Calculations on a Ga atom (bonded to 5 O; 2.91 Å from the defect) at an O vacancy holding two H (charge +2; as one H on metal and a hydroxyl; the missing O was bonded to 1 In, 1 Ga and 1 Zn; nearest metals Ga at 2.1 Å, Zn at 2.2 Å, In at 2.7 Å, Ga at 2.8 Å and Zn at 3.1 Å) in amorphous In-Ga-Zn oxide (In:Ga:Zn = 1:4:1) with DFT-r2SCAN (remark: not checked against measurements; a learned potential made the glass; without the cell's charged background, about 0.2 eV higher per unit of positive charge; with the core hole its sign may differ) yield a ΔE$_{B}$(Ga 1s, initial state) with respect to the pristine-film Ga average of 0.30 eV and an initial-state Ga 1s core-level binding energy shift relative to the same atom in the defect-free structure of 0.37 eV.

With DFT-r2SCAN, we obtain for a Ga atom (bonded to 4 O; 3.07 Å from the defect) at an O vacancy (charge +2; the missing O was bonded to 3 Ga; nearest metals Ga at 2.2 Å, Ga at 2.6 Å, Ga at 2.9 Å, Ga at 3.1 Å and Ga at 3.1 Å) in amorphous In-Ga mixed oxide with a molar In-to-Ga ratio of 1:5 (remark: not checked against measurements; a learned potential made the glass; without the cell's charged background, about 0.2 eV higher per unit of positive charge; with the core hole its sign may differ) a ΔE$_{B}$(Ga 1s, initial state) with respect to the pristine-film Ga average of 0.29 eV and an initial-state Ga 1s core-level binding energy shift relative to the same atom in the defect-free structure of 0.26 eV.